First-principles data

| compound | case | method | result |
|---|---|---|---|
| the transition state of the gas-phase protolysis Sc(MeCp)3 + N2H4 → Sc(NH2NH)(MeCp)2 + MeCpH | singlet path; MeCpH: 1-methylcyclopentadiene | ωB97X-D3(BJ) | imaginary frequency ν‡ (absolute value) 1326 1/cm; Σq_Hirshfeld (atoms of reactant 1) -0.10 e |
| gas-phase TS for protolytic formation of W(OH)₄Cl₂ from W(OH)₃Cl₃ and H₂O with release of HCl | singlet path | ωB97X-D3(BJ) | imaginary frequency ν‡ (absolute value) 500 1/cm; Σq_Hirshfeld (atoms of reactant 1) 0.01 e |
| the transition state of the gas-phase silylation MoI4 + SiHCl3 → Mo(SiCl3)I3 + HI | triplet path | ωB97X-V | imaginary frequency ν‡ (absolute value) 409 1/cm; Mo···H separation in the additional bonding contact between the reactants 1.83 Å; MBO of the extra Mo–H bond between the two reactants 0.33; Σq_Hirshfeld (atoms of reactant 1) 0.01 e; total spin population on the atoms of the first reactant 1.99 |
| third transition state in the aqueous cleavage of the Ga-O bond of Ga(OH)2(H2O)-OSn(OH)3 (a cluster model of an oxide of In, Ga, Zn or Sn, such as IGZO or ITO) by oxalic acid | 3 further explicit waters, etchant at 1 mol/L, a path on which the metal first binds the new group; at this point: Ga-O breaks | B3LYP-D4/C-PCM | imaginary frequency (absolute value) 70 1/cm |
| first transition state in the aqueous cleavage of the Sn-O bond of Sn(CH3)(OH)2-OSn(OH)2CH3 (a cluster model of a tin-oxo resist) by HF | 3 further explicit waters, etchant at 1 mol/L, a path on which the metal first binds the new group; at this point: Sn-F forms | B3LYP-D4/C-PCM | imaginary frequency (absolute value) 81 1/cm; Sn···F distance for the bond being formed 2.704 Å |
| gas-phase TS for protolytic formation of Ga(NH₂)₃ from Ga(C₂H₅)(NH₂)₂ and NH₃ with release of C₂H₆ | singlet path | ωB97X-D3(BJ) | imaginary frequency ν‡ (absolute value) 1592 1/cm; Ga···H separation in the additional bonding contact between the reactants 1.86 Å; MBO of the extra Ga–H bond between the two reactants 0.14; Σq_Hirshfeld (atoms of reactant 1) -0.02 e |
| gas-phase TS for protolytic formation of W(OH)₄Br from W(OH)₃Br₂ and H₂O with release of HBr | doublet path, step 1 of 2 | ωB97X-D3(BJ) | imaginary frequency ν‡ (absolute value) 26 1/cm; Σq_Hirshfeld (atoms of reactant 1) -0.14 e; total spin population on the atoms of the first reactant 0.98 |
| proton-transfer transition state of the gas-phase ligand exchange RuCl₄ + HN(CH₃)₂ → Ru(N(CH₃)₂)Cl₃ + HCl | singlet path | ωB97X-D3(BJ) | imaginary frequency ν‡ (absolute value) 353 1/cm; Σq_Hirshfeld (atoms of reactant 1) -0.14 e |
| gas-phase TS for protolytic formation of GeCl₃OCH₂CH₃ from GeCl₄ and CH₃CH₂OH with release of HCl | singlet path | ωB97X-D3(BJ) | imaginary frequency ν‡ (absolute value) 362 1/cm; Σq_Hirshfeld (atoms of reactant 1) -0.18 e |
| gas-phase abstraction TS for Si(CH₃)₄ + O → Si(CH₂)(CH₃)₃ + OH | triplet path | ωB97X-D3(BJ) | imaginary frequency ν‡ (absolute value) 1500 1/cm; Σq_Hirshfeld (atoms of reactant 1) 0.14 e; total spin population on the atoms of the first reactant 0.55 |
| transition state of the gas-phase protolysis Si(CH3)3(N(CH3)2) + CH3C(O)OH → Si(CH3)3(OC(CH3)(O)) + HN(CH3)2 | singlet path | ωB97X-D3(BJ) | imaginary frequency ν‡ (absolute value) 91 1/cm; Σq_Hirshfeld (atoms of reactant 1) 0.15 e |
| the transition state of the gas-phase protolysis Rh(EtCp)(chd) + CH3OH → Rh(CH3O)(chd) + EtCpH | singlet path; EtCpH: 1-ethylcyclopentadiene, chd: 1,3-cyclohexadiene | ωB97X-D3(BJ) | imaginary frequency ν‡ (absolute value) 650 1/cm; Σq_Hirshfeld (atoms of reactant 1) 0.18 e |